First-principles data

Task: estimate the r²SCAN and HSE06 result for Ca2LaRuO6 in Pc.
Answer: wavenumber of the highest-lying longitudinal polar phonon 710 1/cm

Q: What does r²SCAN and HSE06 give for CaCu₂O₃ in Cmmm?
A: The wavenumber of the highest-lying longitudinal polar phonon is 713 1/cm.

Q: What does DFT (r2SCAN) give for Cd₄Be₃Si₃O₁₂Se in P4̄3n?
A: The wavenumber of the highest-lying longitudinal polar phonon is 1011 1/cm.

Task: estimate the r²SCAN and r²SCAN+rVV10 result for ordered Mg₀.₅Hg₀.₅Se in I4̄2d.
Answer: wavenumber of the highest-lying longitudinal polar phonon 314 1/cm

Q: What does r²SCAN and r²SCAN+rVV10 give for TlCl in Cmcm?
A: The wavenumber of the highest-lying longitudinal polar phonon is 179 1/cm.
Measurements on TlCl (Pm-3m) find a zone-centre LO phonon of 158 cm⁻¹ (infrared reflectivity oscillator fit).

Q: What does r²SCAN and r²SCAN+rVV10 give for Dy₃NTe₃ in P2₁/c?
A: The wavenumber of the highest-lying longitudinal polar phonon is 586 1/cm.

Q: What does r²SCAN and r²SCAN+rVV10 give for Cu₂InGaTe₂Se₂ in C2?
A: The wavenumber of the highest-lying longitudinal polar phonon is 227 1/cm.

Q: What does DFT (r2SCAN) give for SbO₂F in C2/c?
A: The wavenumber of the highest-lying longitudinal polar phonon is 905 1/cm.